{"compound": "Bi2CsNiRb", "space_group": "#63", "method": "r2SCAN meta-GGA", "remark": "doubtful: the gap is so narrow that the bands may be inverted", "me* [m_e]": 0.31}
{"compound": "NSc2Sn", "space_group": "#166", "system": "(11-20) facet, film thickness 6.5 Å", "method": "optB88-vdW", "remark": "doubtful: it includes the strain energy of another functional's geometry", "surface formation energy [J m-2]": 1.53}
{"compound": "Au2Ga2Sb", "space_group": "#194", "system": "(0001) facet, film thickness 6.4 Å", "method": "HSE06 hybrid DFT", "work function [eV]": 4.23}
{"compound": "Co6NiPdPt", "space_group": "#8", "method": "EAM (force field)", "incompressibility [GPa]": 186}
{"compound": "Ag4Cd8ClS15Tl4", "space_group": "#8", "method": "r2SCAN meta-GGA", "computed largest energy gap near the Fermi level [eV]": 0.700, "computed energy separation between the highest filled and lowest empty states [eV]": 0.000}
{"compound": "Hf3ZrN3", "space_group": "R3m", "system": "(11-20) surface, 6.4 Å film", "method": "DFT (PBEsol)", "computed electronic band gap [eV]": 0.00}
{"compound": "AuGe8La4Pt3", "space_group": "#8", "method": "r2SCAN meta-GGA", "mean interatomic distance between platinum and its 5 nearest neighbouring atoms [Å]": 2.516, "mean interatomic distance between gold and its 5 nearest neighbouring atoms [Å]": 2.607}
{"compound": "C4NTi4W", "space_group": "#166", "system": "neutral V_{W} defect, 40-atom supercell, referenced to the pure elements", "method": "SG4", "remark": "doubtful: it includes the strain energy of another functional's geometry", "E_f [eV]": 4.58}
{"compound": "Au18Pd13Pt2", "space_group": "#1", "system": "dopants on nearby sites", "method": "HSE06 hybrid DFT", "density of states within about 0.4 eV of the Fermi energy [states/eV per atom]": 0.406}
{"compound": "YScInN3", "space_group": "P4/nmm", "system": "(001) surface, 13.9 Å film", "method": "DFT (PBEsol)", "computed minimum direct band gap [eV]": 0.166}
{"compound": "Co3NiPd", "space_group": "#63", "system": "(001) facet, film thickness 6.0 Å", "method": "r2SCAN meta-GGA", "surface formation energy [J m-2]": 1.94}
{"compound": "TeSeO4", "space_group": "Pmc21", "method": "DFT-LDA", "harmonic mean of the directional hole effective masses [m_e]": 2.009}
{"compound": "MnNi8Pt3", "space_group": "#10", "system": "neutral V_{Ni} defect (site 5 of 5), cell size N_atoms = 24", "method": "HSE06 hybrid DFT", "density of states within about 0.4 eV of the Fermi energy [states/eV per atom]": 0.301, "spin polarization P close to the Fermi level [%]": -26.47, "M_tot per cell [μB]": 24.11, "maximum site-projected spin moment [μB]": 4.186}
{"compound": "Co2Pt6RhSc3", "space_group": "#12", "method": "r2SCAN meta-GGA", "average volume per atom [Å³ per atom]": 15.2}
{"compound": "Cu3Pd5Sn3", "space_group": "Cm", "method": "DFT (PBEsol)", "computed electronic band gap [eV]": 0.00}
{"compound": "CsK2O4Os", "space_group": "#119", "system": "(100) facet, film thickness 6.4 Å", "method": "HSE06 hybrid DFT", "magnetization M [μ_B/atom]": 0.12}
{"compound": "ordered NpAs0.5P0.5", "space_group": "#123", "method": "OFR2", "computed electronic band gap [eV]": 0.00}
{"compound": "ordered In0.25Ga0.125Al0.625N", "space_group": "#8", "system": "neutral Ga_{i} defect, 32-atom supercell, referenced to the pure elements", "method": "r2SCAN+D3(BJ)", "remark": "doubtful: it includes the strain energy of another functional's geometry", "E_f [eV]": 7.63}
{"compound": "CrMo4", "space_group": "#87", "system": "(110) facet, film thickness 14.6 Å", "method": "DFT (PBEsol)", "surface formation energy [J m-2]": 3.42}
{"compound": "AsCsPb", "space_group": "#160", "system": "(010) facet, film thickness 10.9 Å", "method": "HISS", "valence band maximum below the vacuum level [eV]": 3.35}
{"compound": "AlMo2Ti", "space_group": "#216", "system": "Ga_{Al} defect, substitution level 1/16", "method": "PET-OMat-S (machine-learned potential)", "substitution energy [eV]": 0.15}
{"compound": "Fe7Mn", "space_group": "#65", "system": "(100) facet, film thickness 5.6 Å", "method": "DFT (PBEsol)", "magnetization M [μ_B/atom]": 2.51}
{"compound": "alpha-bismuth", "system": "Ag_{Bi} defect, substitution level 1/32", "method": "TM", "remark": "doubtful: it includes the strain energy of another functional's geometry", "substitution energy [eV]": 1.23}
{"compound": "BaIr", "space_group": "P63/mmc", "method": "HSE06 hybrid DFT", "remark": "doubtful", "density of states within about 0.4 eV of the Fermi energy [states/eV per atom]": 0.407}
{"compound": "Ni3V2", "space_group": "#63", "method": "v2-sregTM", "magnetization M [μ_B/atom]": 0.33}
{"compound": "cubic gallium antimonide", "method": "PET-MAD-S 1.6 (machine-learned potential)", "average volume per atom [Å³ per atom]": 28.9}
{"compound": "GeIrSr2", "space_group": "#38", "system": "(010) facet, film thickness 11.8 Å", "method": "r2SCAN meta-GGA", "density of states within about 0.2 eV of the Fermi energy [states/eV per atom]": 0.613}
{"compound": "CuNi5Te8", "space_group": "#119", "system": "Zn_{Ni} defect (4-fold site), substitution level 1/10", "method": "GAM", "density of states within about 0.4 eV of the Fermi energy [states/eV per atom]": 0.668}
{"compound": "IOPu", "space_group": "#129", "system": "2D sheet, 2 layers thick", "method": "LDA+U", "magnetization M [μ_B/atom]": 1.67}
{"compound": "calcium metavanadate", "space_group": "#15", "method": "BEEF-vdW", "me* [m_e]": 2.65}
{"compound": "S3SeSnTi", "system": "2D sheet", "method": "HSE12s", "computed largest energy gap near the Fermi level [eV]": 1.381, "computed energy separation between the highest filled and lowest empty states [eV]": 1.381}
{"compound": "Nb2Pt3S8Se2", "space_group": "#164", "system": "As_{Se} defect, substitution level 1/6", "method": "rVV10", "substitution energy [eV]": 0.55}